A neutral yttrium-site vacancy in YSc₃Al₂N₆ (P3m1, No. 156) (48-atom host supercell) was studied in r2SCAN meta-GGA, where its average outward breathing displacement of the defect's nearest neighbours equals 0.090 Å and its maximum atomic displacement in the host lattice equals 0.107 Å.

A neutral Pd-on-Co antisite in FeCoPd (Imm2) (27-atom cell) was studied in DFT (PBEsol), where its average outward breathing displacement of the defect's nearest neighbours equals 0.035 Å and its maximum atomic displacement in the host lattice equals 0.091 Å.

Within PBE+D3(BJ), a neutral gallium-site vacancy (site 2 of 2) in In₂Ga₂Se₃Te (P3m1, No. 156) (-3% biaxial strain in the (0001) plane of the ordered structure, 32-atom supercell) is found to have an average outward breathing displacement of the defect's nearest neighbours of -0.552 Å and a maximum atomic displacement in the host lattice of 1.171 Å.

Within DFT (PBE), a neutral nickel-site vacancy in Cu3Au-type MnNi₃ (32-atom host supercell) is found to have an average outward breathing displacement of the defect's nearest neighbours of -0.020 Å and a maximum atomic displacement in the host lattice of 0.071 Å.

Within DFT-LDA, a neutral N vacancy (site 2 of 6) in In4GaAlN6 (P3m1) (36-atom cell) is found to have an average outward breathing displacement of the defect's nearest neighbours of -0.104 Å and a maximum atomic displacement in the host lattice of 0.150 Å.

Within DFT (PBE), a neutral Sb vacancy in CuPt-ordered Ga2AsSb (R3m) (28-atom cell) is found to have an average outward breathing displacement of the defect's nearest neighbours of -0.324 Å and a maximum atomic displacement in the host lattice of 0.635 Å.

Within DFT (PBE), a neutral lithium-site vacancy in Li₂PtOsO₆ (R-3, No. 148) (40-atom host supercell) is found to have an average outward breathing displacement of the defect's nearest neighbours of 0.035 Å and a maximum atomic displacement in the host lattice of 0.063 Å.

Within DFT (PBEsol), a neutral Sb vacancy (site 1 of 4) in GaAl2Sb3 (Cm) (36-atom cell) is found to have an average outward breathing displacement of the defect's nearest neighbours of -0.313 Å and a maximum atomic displacement in the host lattice of 0.821 Å.

A neutral aluminum-site vacancy (site 2 of 4) in TiTaAl₄ (Amm2, No. 38) (36-atom host supercell) was studied in DFT (PBEsol), where its average outward breathing displacement of the defect's nearest neighbours equals -0.036 Å and its maximum atomic displacement in the host lattice equals 0.110 Å.

Within r2SCAN meta-GGA, a neutral indium antisite on the copper site in 3R-copper indium oxide (28-atom host supercell) is found to have an average outward breathing displacement of the defect's nearest neighbours of 0.123 Å and a maximum atomic displacement in the host lattice of 0.216 Å.

A neutral vanadium-site vacancy in tetragonal rutile vanadium dioxide (24-atom host supercell) was studied in DFT (PBE), where its average outward breathing displacement of the defect's nearest neighbours equals 0.123 Å and its maximum atomic displacement in the host lattice equals 0.315 Å.

Within DFT-LDA, a neutral tellurium-site vacancy (3-fold site) in Sb₄S₃Te₃ (P-1, No. 2) (30-atom host supercell) is found to have an average outward breathing displacement of the defect's nearest neighbours of -0.139 Å and a maximum atomic displacement in the host lattice of 0.449 Å.

Within r²SCAN+D3(BJ), a neutral sulfur-site vacancy (site 1 of 3) in HfSnS₃Se (P3m1, No. 156) (24-atom host supercell) is found to have an average outward breathing displacement of the defect's nearest neighbours of 0.017 Å and a maximum atomic displacement in the host lattice of 0.655 Å.

A neutral antimony-site vacancy in In₄SbP₃ (P-43m, No. 215) (32-atom host supercell) was studied in DFT (PBEsol), where its average outward breathing displacement of the defect's nearest neighbours equals -0.387 Å and its maximum atomic displacement in the host lattice equals 0.387 Å.

Within r2SCAN meta-GGA, a neutral Ti-on-Hf antisite in HfTi2N3 (P-3m1) (24-atom cell) is found to have an average outward breathing displacement of the defect's nearest neighbours of -0.020 Å and a maximum atomic displacement in the host lattice of 0.048 Å.

Within DFT (PBEsol), a neutral nickel antisite on the cobalt site in CoNiSi₄ (R-3m, No. 166) (24-atom host supercell) is found to have an average outward breathing displacement of the defect's nearest neighbours of 0.026 Å and a maximum atomic displacement in the host lattice of 0.026 Å.

A neutral As vacancy (site 2 of 3) in Nb2AsP (Cm) (36-atom cell) was studied in DFT (PBE), where its average outward breathing displacement of the defect's nearest neighbours equals -0.004 Å and its maximum atomic displacement in the host lattice equals 0.057 Å.

Within r2SCAN meta-GGA, a neutral sulfur-site vacancy (next to 1 Cd and 3 Hg) in Hg₃Zn₂CdS₃Se₃ (P31m, No. 157) (36-atom host supercell) is found to have an average outward breathing displacement of the defect's nearest neighbours of -0.329 Å and a maximum atomic displacement in the host lattice of 0.797 Å.

Within DFT (PBEsol), a neutral titanium antisite on the lead site in Pb₂TiNbO₆ (P4/mmm, No. 123) (30-atom host supercell) is found to have an average outward breathing displacement of the defect's nearest neighbours of -0.017 Å and a maximum atomic displacement in the host lattice of 0.415 Å.

Within DFT (PBE), a neutral Ge vacancy in SiGe (P3m1) (36-atom cell) is found to have an average outward breathing displacement of the defect's nearest neighbours of -0.238 Å and a maximum atomic displacement in the host lattice of 0.249 Å.

A neutral Ba-on-Nb antisite in BaSrNb2O6 (P4/mmm) (30-atom cell) was studied in DFT (PBE), where its average outward breathing displacement of the defect's nearest neighbours equals 0.279 Å and its maximum atomic displacement in the host lattice equals 0.938 Å.

A neutral Ge-on-Si antisite (site 1 of 2) in GeSi3O8 (Cmmm) (24-atom cell) was studied in r2SCAN meta-GGA, where its average outward breathing displacement of the defect's nearest neighbours equals 0.065 Å and its maximum atomic displacement in the host lattice equals 0.080 Å.

Within DFT (PBEsol), a neutral phosphorus antisite on the gallium site in gallium phosphide (32-atom host supercell) is found to have an average outward breathing displacement of the defect's nearest neighbours of 0.043 Å and a maximum atomic displacement in the host lattice of 0.043 Å.

A neutral Ti-on-Hf antisite in Sr2HfTiO6 (I4/m) (40-atom cell) was studied in DFT (PBE), where its average outward breathing displacement of the defect's nearest neighbours equals -0.069 Å and its maximum atomic displacement in the host lattice equals 0.139 Å.

A neutral scandium-site vacancy in scandium nitride (I4/mmm, No. 139) (-3% biaxial strain in the (001) plane, 32-atom supercell) was studied in DFT (PBE), where its average outward breathing displacement of the defect's nearest neighbours equals 0.113 Å and its maximum atomic displacement in the host lattice equals 0.155 Å.

A neutral germanium-site vacancy (site 1 of 4) in Ge₄S₂SeTe (Pm, No. 6) (32-atom host supercell) was studied in rVV10, where its average outward breathing displacement of the defect's nearest neighbours equals -0.139 Å and its maximum atomic displacement in the host lattice equals 0.211 Å.

Within DFT (PBEsol), a neutral phosphorus-site vacancy in cubic silicon diphosphide (24-atom host supercell) is found to have an average outward breathing displacement of the defect's nearest neighbours of 0.051 Å and a maximum atomic displacement in the host lattice of 0.193 Å.

Within DFT (PBEsol), a neutral titanium-site vacancy in NiTi₂ (Fm-3m, No. 225) (24-atom host supercell) is found to have an average outward breathing displacement of the defect's nearest neighbours of 0.110 Å and a maximum atomic displacement in the host lattice of 0.188 Å.

A neutral cobalt-site vacancy (site 3 of 4) in TiTa₂NbCo₈ (P3m1, No. 156) (36-atom host supercell) was studied in DFT (PBEsol), where its average outward breathing displacement of the defect's nearest neighbours equals -0.098 Å and its maximum atomic displacement in the host lattice equals 0.139 Å.

A neutral selenium antisite on the sulfur site (site 1 of 4) in W₂MoS₄Se₂ (Cm, No. 8) (27-atom host supercell) was studied in PBE+D3(BJ), where its average outward breathing displacement of the defect's nearest neighbours equals 0.011 Å and its maximum atomic displacement in the host lattice equals 0.034 Å.

A neutral phosphorus antisite on the thallium site in TlAuP₂ (R3m, No. 160) (28-atom host supercell) was studied in DFT (PBEsol), where its average outward breathing displacement of the defect's nearest neighbours equals -0.347 Å and its maximum atomic displacement in the host lattice equals 0.449 Å.

A neutral B vacancy in RbBe2BO3F2 (R32) (36-atom cell) was studied in DFT (PBE), where its average outward breathing displacement of the defect's nearest neighbours equals 0.116 Å and its maximum atomic displacement in the host lattice equals 0.116 Å.